Computed values

ZnF2(110) with one added ZnF2 unit, ligand transfer F* + SiCl4 → Cl* + SiFCl3, which hands Cl to the added Zn atom (originally bonded to 5 F), 1.65 nm² slab cell by ωB97M-V//r²SCAN+rVV10 (remark: r2SCAN+rVV10 missed its lab check on barriers; a barrierless path may exist) → ΔE‡ relative to the adsorbed state 0.12 eV, E_TS − E_separated reactants -0.61 eV, reverse barrier from the adsorbed products 0.80 eV
hydroxylated anatase TiO2 (001) (4.7 terminal OH nm⁻²) loaded with 4.7 HF nm⁻², removal of one surface atom as TiF4(g), 1.28 nm² slab cell by RPBE//r²SCAN+rVV10 (remark: not checked against measurements; a rebuilt layer, which a real surface needn't reach; an upper bound) → energy required for removal at the least strongly held site found, any ligands being taken from the surface 1.80 eV
wurtzite-structure ZnO with 8.33% of its cation sites occupied by Cd, (0001) film, ε_xx = ε_yy = -3%, single SQS cell (Zn44Cd4O48), single ferroelectric domain by PBEsol (remark: not checked against measurements; the gap is narrow, which makes responses unsure) → C11 196 GPa, C12 129 GPa, C13 123 GPa, C33 265 GPa, C44 28 GPa
an N vacancy with added F near the interface of Al2O3 on Al0.25Ga0.75N(0001), 1.5 Å into the Al0.25Ga0.75N from interface 1, the Ga face, (0001), of Al0.25Ga0.75N against Al2O3 by HISS (remark: one site in one model; the defect moves or rebonds away from this site; a lower state of another sort isn't counted; not checked against measurements) → energy released on binding a free F atom when E_F lies at the top of the Al0.25Ga0.75N valence band 2.58 eV
gaseous HfF2(NMe2)2, name: bis(dimethylamido)difluorohafnium by G0W0@ωB97X-D3(BJ)//ωB97X-D3(BJ) (remark: not checked against measurements) → IE of occupied level 13, numbered from the top with degenerate levels merged 20.2 eV, IE of occupied level 14, numbered from the top with degenerate levels merged 23.2 eV, IE of occupied level 15, numbered from the top with degenerate levels merged 27.4 eV, IE of occupied level 16, numbered from the top with degenerate levels merged 34.6 eV
C on Te's site beside a vacancy of Te in the same plane in free-standing monolayer 2H-MoTe2 by HSE06 (remark: the defect holds the carrier little better than the perfect sheet does; such values missed their lab check) → (-/2-) defect level above the top of the valence band 1.63 eV, (-/2-) defect level below the bottom of the conduction band -0.06 eV, absolute (-1/-2) transition level (vacuum level = 0) -3.58 eV
YAG (Y3Al5O12) in Ia-3d, vanadium (V, which isn't a vacancy) on Y's site by r2SCAN → shortest V–O separation, defect charge +2 1.92 Å, off-center displacement of V (charge state +2) 0.53 Å, shortest V–O separation, defect charge -1 2.16 Å, off-center displacement of V (charge state -1) 0.43 Å
a bilayer of H-MoSeTe (Te-Mo-Se from the bottom) on H-MoSeTe (Se-Mo-Te from the bottom) in AbA BcB stacking, sites lettered from the bottom, anions in capitals by rev-vdW-DF2 (remark: not checked against measurements) → potential step (top vacuum minus bottom vacuum) -33.1 mV, interlayer shear mode of rigid layers 15.7 1/cm, ω_LBM (rigid layers) 25.7 1/cm, valence-band splitting Δ_v(K) between the two highest bands 47 meV, mean on-site electrostatic potential of the top layer with respect to that of the bottom layer -29.0 mV
AB-type thermal ALD cycle for Ir on Ir(100) (A = Ir(C5H5)(CO)2, B = HCOOH), doses: 10 Pa for 2 s then 100 Pa for 10 s, with 5 s purges by a mean-field microkinetic model on r²SCAN+rVV10//rev-vdW-DF2 (worse than guessing on published processes) (remark: this model missed its lab check; the precursor already loosens a ligand as it lands; the model has no sink for the precursor's carbon, so any that stays limits growth; no growth of Ir, with solid C favoured; that may be false, as this functional puts deposition too far uphill; not yet steady) → net Ir atom uptake per ALD cycle at 100 °C 0.014 atoms/nm²
clean Si0.5Ge0.5(001)-2×1, band of the wag of SiH2 bonded to two Si (mixed with the twist of SiH2 bonded to two Si; rock of SiH3 bonded to Si; one mode per cell) at the reacting site after the step Si2H6(g) → Si2H5* + H* (at the two atoms of one dimer (bare Si and bare Si)), 2.5 nm² cell by PBEsol (remark: not checked against measurements; the product may have lower forms) → absolute IR intensity A per cell (E-field perpendicular to the surface) 2.0 km/mol
4H-SiC in P63mc, interstitial Pt, 4H polytype, charge +1, spin 1/2, about C1 symmetry, nucleus: C with 4 Si at 1.84 to 2.04 Å and 1 Pt at 2.18 Å, 3.38 Å from the atom with the most spin by HSE06 → isotropic ¹³C hyperfine coupling constant 2.36 MHz, anisotropic ¹³C HFC A_aniso (A∥ = A_iso + 2A_aniso) 5.31 MHz, net spin within the atom's Voronoi cell 0.049 electrons, atomic s spin population ρ_s (PAW sphere) 0.001 electrons, spin-up minus spin-down p occupation in the atom's PAW sphere 0.026 electrons
Si0.75Ge0.25 grown pseudomorphically on Si(001), Si atom (bonded to 3 Si at 2.36 to 2.50 Å; 2.0 Å from the defect's centre; 7.8 Å into the Si from the other interface) at a Si vacancy (charge 0; 7.5 Å into the Si from the interface) in a stack by HSE06 ΔSCF (remark: atoms' shifts narrowly missed their lab check; one small model of the interface; the frozen core made Si's shifts 12% too large in test molecules) → ΔE_B(Si 2p) relative to the same atom in the defect-free system 0.04 eV